Calculated properties

1. TaNb₃VN₅ [R3m, No. 160], at 2 GPa: TPSS calculated band gap 0.00 eV
2. InAsS₂ [P6̄m2, No. 187]: DFT (PBEsol) lowest Γ-point phonon frequency excluding acoustic modes (imaginary reported as negative) -38.84 cm-1
3. Cr2OSCl2 [Pmm2], on the lattice of Cr2OSBr2: r2SCAN+rVV10 nearest-neighbor distance averaged over all atoms 2.247 Å, mean bond length between the Cl site and its 2 nearest neighbours 2.367 Å
4. Ge₃Si₁₁ [R3m, No. 160]: Tersoff (force field) single-crystal elastic constant C44 47.07 GPa, ν_VRH 0.259, calculated Vickers hardness (empirical relation) 8.032 GPa, longitudinal acoustic velocity (polycrystalline average) 7.335 km/s, aggregate shear-wave velocity VS 4.183 km/s, θD^el 505.3 K
5. Fe₂Co₂Ni [R3m, No. 160]: DFT-LDA total magnetic moment per atom 1.64 μ_B/atom
6. MnS [R-3m], -3.6% biaxial strain in the (0001) plane, other dimensions held: DFT (PBEsol) (remark: doubtful) elastic strain energy 28.04 meV per atom
7. Ge3Sn3N8 [P-6]: PET-OMAD-S+D3(BJ) (machine-learned potential) (remark: without LO-TO splitting) ω_max(Γ) 838 cm-1
8. beta-SnSe [Cmcm], +1% biaxial strain in the (010) plane: DFT-LDA elastic strain energy 2.244 meV per atom, average of the two in-plane principal stresses (tension taken as positive) 1.393 GPa